First-principles data

Formula	System	Functional	Remark	Result
the product complex of the gas-phase ligand exchange TaF5 + Al(C2H5)3 → Ta(C2H5)F4 + Al(C2H5)2F	singlet	r2SCAN-D4//ωB97X-D3(BJ)	not checked against measurements	enthalpy change from the free reactants at 298 K -172.3 kJ/mol
electron-impact ion-pair formation from gas-phase Sn(CF3) giving Sn⁺ + CF3⁻	-	B2GP-PLYP-D3(BJ)//ωB97X-D3(BJ)	not checked against measurements	minimum energy thermochemically required for the reaction at 0 K 7.67 eV
gaseous S(OH)2	name: dihydroxosulfur	B2GP-PLYP-D3(BJ)//ωB97X-D3(BJ)	not checked against measurements; the ion is at best metastable	adiabatic electron affinity (EA_a) 0.11 eV; negative-ion vertical detachment energy 2.41 eV
gaseous Mo(PF3)5	name: pentakis(trifluorophosphine)molybdenum	ωB97X-D3(BJ)	-	smallest molybdenum–phosphorus internuclear separation (central atom to ligand) 2.215 angstrom; max. central atom-ligand distance d(Mo-P) 2.330 angstrom; P-Mo-P bond angle (min.) 88 degrees; maximum P-Mo-P angle 179 degrees
gaseous GeO⁻	doublet, anion of: germanium monoxide	ωB97X-D3(BJ)	-	Hirshfeld partial charge on germanium -0.41 e; Hirshfeld partial charge on oxygen -0.59 e; Hirshfeld atomic spin population of germanium 0.84; Hirshfeld atomic spin population of oxygen 0.16
OH-terminated m-HfO2(-111) (terminal OH: 2.3 nm⁻², bridging OH: 2.3 nm⁻²)	C atom (in C6H18HfN3; bonded to 3 H and N; one of 6 alike) of reacted Hf(NMe2)4 (split into C6H18HfN3 (on Hf and O) and C2H7N (with H from the slab, with no bond to the surface)), coverage 0.76 per nm²	r2SCAN ΔSCF on r2SCAN+rVV10 geometries	not checked against measurements; other products may be lower	C 1s core-level shift with respect to C bound to 3 H and N in gas-phase Hf(NMe2)4 -0.22 eV; initial-state C 1s binding energy shift (vs. C bound to 3 H and N in gaseous TDMAH) 0.63 eV; part of the C 1s core-level shift arising from screening of the core hole, referenced to C bonded to 3 H and N in tetrakis(dimethylamino)hafnium vapor -0.85 eV
amorphous BN with sp² bonding	reaction B-N + H2 → B-H + H-N of one molecule with one B-N bond, at one 1.45 Å bond picked as typical, with the attacked B bonded to 3 N, and the leaving N to 3 B at angles of 116° and 130° to the bond	r2SCAN+rVV10	not checked against measurements; the glass is a bond-switching model	pre-reactive complex energy relative to the separated reactants (free molecule and empty glass) 1.27 eV
tetragonal polymorph of ZrO2 (P42/nmc) with 3.12% of its cation sites taken by Zn and 3.12% by Mo	stress-free, one quasi-random Zr30ZnMoO64 cell	r2SCAN+rVV10	-	Born effective charge Z* of Zn (average) 2.53 e; Born effective charge Z* of Zr (average) 5.45 e; Born effective charge Z* of Mo (average) 5.92 e; Born effective charge Z* of O (average) -2.69 e
gas-phase dissociation ZnPh2⁻ → ZnPh + Ph⁻	-	ωB97M-V//ωB97X-D3(BJ)	not checked against measurements; the ion is at best metastable	dissociation energy (T = 0 K) 2.42 eV
bare amorphous InGaZnO4	surface O atom (bonded to 2 Ga, and to Al of the adsorbate; 0.4 Å below the adsorbate-free surface's top heavy atom) beside intact adsorbed AlMe2(OiPr), coverage 0.86 per nm²	HSE06 ΔSCF on r2SCAN+rVV10 geometries	its lab check passed, but had no case like this; one small patch, and a learned potential made the glass	binding energy E_b of the oxygen 1s level with respect to the vacuum level of the surface without adsorbates (calibrated to one measured line) 537.20 eV; O 1s BE shift from the substrate signal 1.16 eV
non-crystalline TiO2 with 4.1 surface OH groups per square nanometer	reaction O-H* + HfCl4 → O-HfCl3* + HCl, 1.46 nm² cell, gas at 10 Pa	transition-state theory on r2SCAN+rVV10	this method missed its lab check on sticking probabilities; one patch of a glass that a learned potential made; with estimated vibrations	log₁₀ of the net reaction rate per surface site (s⁻¹) at 150 °C, side reactions ignored 4.1; log₁₀ of the net reaction rate per surface site (s⁻¹) at 250 °C, side reactions ignored 4.1; log₁₀ of the net reaction rate per surface site (s⁻¹) at 350 °C, side reactions ignored 4.1; log₁₀ of the net reaction rate per surface site (s⁻¹) at 450 °C, side reactions ignored 4.0
Cl atom adsorbed on the surface of a freestanding 1T-PtSe2 monolayer	-	HSE06 hybrid DFT	such sites, shapes and spins missed their lab check	vertical height of Cl above the outermost atomic layer of the monolayer, charge state 0 2.09 angstrom; q_Bader(Cl), charge state 0 -0.40 e; M_tot (spin only, q = -1) 0.0 μ_B; separation between the Cl atom and its closest neighbour, Se, for q = -1 2.96 angstrom; vertical height of Cl above the outermost atomic layer of the monolayer, charge state -1 2.05 angstrom; q_Bader(Cl), charge state -1 -0.64 e
Mo vacancy in a stack of amorphous Al2O3 between Mo(110) electrodes	4.4 Å inside the electrode from interface 1, at a site bonded to 14 Mo, 8.9×10¹³ per cm²	r2SCAN meta-GGA	one site in one model	d_min(Mo–Mo) across the vacancy 2.63 angstrom
Al2O3 glass	reaction Al-O + CH3OH → Al-OCH3 + H-O of one molecule with one Al-O bond, at one 2.08 Å bond picked for a low transition state, with the attacked Al bonded to 5 O, and the leaving O to 3 Al at angles of 88° and 125° to the bond, in the product	r2SCAN+rVV10	a learned potential made the glass; other bonds change too; the attacked bond doesn't fully break	distance of the departing oxygen atom from the attacked aluminum atom 2.40 angstrom; internuclear distance r between the attacked aluminum and the oxygen of the attacking molecule 1.90 angstrom; interatomic distance between the reacting molecule's O and the migrating H 3.45 angstrom; internuclear distance r from the migrating H to the leaving-group O 0.98 angstrom
vacant Ca site on the Ca-terminated (010) facet of CaSi (structure type CrB)	ideal cut, lowest-energy termination	RPBE + transition-state theory with r2SCAN vibrations	the same calculation in r2SCAN missed its lab check on pure metals' adatoms; uses lower magnetic states in which it wasn't relaxed	log10 D_defect (cm²/s) at 300 °C, ⊥ [001] -14.8; log10 of the surface diffusion coefficient for mass transport times layer thickness, δD_s in cm³/s, at 100 °C across [001] for the stoichiometric crystal -39.2; log10 of the surface diffusion coefficient for mass transport times layer thickness, δD_s in cm³/s, at 300 °C across [001] for the stoichiometric crystal -28.7; log10 of the surface diffusion coefficient for mass transport times layer thickness, δD_s in cm³/s, at 400 °C across [001] for the stoichiometric crystal -25.8
perovskite BaTiO3:Sn (1 Sn_Ti per 8 f.u.)	stress-free, space group R3m	r2SCAN+rVV10	not checked against measurements	relative contribution of O orbitals to the VB edge 0.99; Ti weight at the conduction band minimum (CBM) 0.88; O weight at the conduction band minimum (CBM) 0.10
2H-MoSe2 (P63/mmc) substitutionally doped with niobium to 5.0×10²⁰ cm⁻³ (3.12% of the molybdenum sites)	bulk layered crystal, periodic array of neutral dopants, at the undoped r2SCAN+rVV10 lattice, no spin-orbit coupling	LAK on r2SCAN+rVV10 geometries	the same calculation in HSE06 missed its lab check	computed Δ(E_C − E_V) on doping for the host-like band edges -0.031 eV
bare AlN(10-10)	C atom (in C3H9Si; bonded to 3 H and Si, and to Al of the surface) of reacted SiMe4 (split into C3H9Si (on Al and N) and CH3 (on Al)), coverage 1.08 per nm²	r2SCAN on r2SCAN+rVV10 geometries	other products may be lower	C Bader charge (ground state) -0.89 e; final-state Bader charge of C, including the core-hole charge -1.50 e; change in adsorbate Bader electron population from the ground state to the core-hole state (overestimates electron transfer) 0.16
amorphous oxide with a metal composition of In:Ga:Zn = 2:1:2	O atom (bonded to 2 In and 2 Zn; 3.04 Å from the defect) at an O vacancy (charge +2; the missing O was bonded to 2 In and 1 Zn; nearest metals In at 2.3 Å, In at 2.4 Å, Zn at 2.8 Å, In at 2.8 Å and In at 3.1 Å)	HSE06 on r2SCAN geometries	such values missed their lab check; a learned potential made the glass	¹⁷O quadrupolar coupling constant C_Q 1.28 MHz
gaseous SiF2(OH)⁺	singlet, cation of: difluoro(hydroxo)silicon	ωB97X-D3(BJ)	-	distance from the silicon centre to a ligand fluorine atom 1.528 angstrom; Si–O separation 1.547 angstrom; F-Si-F bond angle 117 degrees; min ∠F-Si-O 118 degrees; θ_max(F–Si–O) 124 degrees
Co atom at a Σ9 [1-10] asymmetric tilt boundary with (111)/(-1-15) boundary planes in fcc Cu	substituting for Cu 3.6 Å from the boundary plane, one solute atom per 1.00 nm²	r2SCAN meta-GGA	this method missed its lab check	solute binding energy relative to a substitutional site in bulk Cu, negative if bound 0.01 eV
the gas-phase ion-pair formation e⁻ + NiF3 → NiF2⁺ + F⁻ + e⁻	-	CCSD(T)//ωB97X-D3(BJ)	not checked against measurements	minimum energy thermochemically required for the reaction at 0 K 10.69 eV
gas-phase dissociation MoCp(CO)2(NO) → MoCp(CO)(NO) + CO	-	B2GP-PLYP-D3(BJ)//ωB97X-D3(BJ)	not checked against measurements	bond cleavage energy at 0 K 2.32 eV
gas-phase reaction InMe2(CH2Ph) → InMe2 + CH2Ph	-	r2SCAN-D4//PBE0-D3(BJ)	not checked against measurements	bond dissociation enthalpy (BDE) at 298 K 190.7 kJ/mol